First-principles data

We ran vdW-DF-cx on Sn$_2$Zn$_3$S$_3$Se$_2$ [R3m, no. 160] and found that its calculated band gap is 0.0 eV. When KAlSe$_2$ [I4/mcm, no. 140] (-2.4% equibiaxial strain in (001)) is calculated with B3LYP, the onset of strong absorption (10 per μm) is 5.049 eV, the reflectance at 589 nm is 14.16 %, the refractive index at 589 nm is 2.207, the extinction coefficient at 589 nm is 0.000, the refractive index at 193 nm is 3.300 and the extinction coefficient at 193 nm is 1.467.